Calculated properties

r²SCAN gives the C interstitial in K₂Cs₂TeO₅ in P4₂/mnm, No. 136 a lattice volume expansion due to a single carbon interstitial of 31.1 Å³ and a C-induced change in net cell magnetic moment (one atom added) of 0.00 μ_B.
r²SCAN predicts that interstitial C in ZnGa in Cmcm has a lattice volume expansion due to a single carbon interstitial of 29.6 Å³ and a C-induced change in net cell magnetic moment (one atom added) of 0.00 μ_B.
r²SCAN predicts that the C interstitial in ζ-Ti₄N₃ (remark: with one N atom pushed out of its site) has a lattice volume expansion due to a single carbon interstitial of 2.5 Å³.
r²SCAN predicts that the C interstitial in Ti₇SiN₈ in Fm-3m, No. 225 has a lattice volume expansion due to a single carbon interstitial of 13.7 Å³ and a C-induced change in net cell magnetic moment (one atom added) of 0.00 μ_B.
r²SCAN predicts that the C interstitial in RhSr₂O₃ in Immm, No. 71 has a lattice volume expansion due to a single carbon interstitial of 18.9 Å³ and a C-induced change in net cell magnetic moment (one atom added) of 2.89 μ_B.
r²SCAN predicts that the C interstitial in NbSiO₄ in I4₁/amd, No. 141 (remark: with one O atom pushed out of its site) has a lattice volume expansion due to a single carbon interstitial of 1.2 Å³.
r²SCAN predicts that interstitial C in MnCuAs in Pnma has a lattice volume expansion due to a single carbon interstitial of 14.3 Å³ and a C-induced change in net cell magnetic moment (one atom added) of 0.29 μ_B.
r²SCAN predicts that interstitial C in PdAs2O6 in P-31m has a lattice volume expansion due to a single carbon interstitial of 36.2 Å³ and a C-induced change in net cell magnetic moment (one atom added) of 2.96 μ_B.
r²SCAN+rVV10 predicts that the C interstitial in HgSb₂ in P-3m1, No. 164 has a lattice volume expansion due to a single carbon interstitial of 14.9 Å³ and a C-induced change in net cell magnetic moment (one atom added) of 0.00 μ_B.
r²SCAN predicts that the C interstitial in GdCaO₂ in R-3m, No. 166 (remark: with one O atom pushed out of its site) has a lattice volume expansion due to a single carbon interstitial of 16.8 Å³.
r²SCAN predicts that the C interstitial in Mo₃W in Fm-3m, No. 225 has a lattice volume expansion due to a single carbon interstitial of 8.7 Å³ and a C-induced change in net cell magnetic moment (one atom added) of 0.00 μ_B.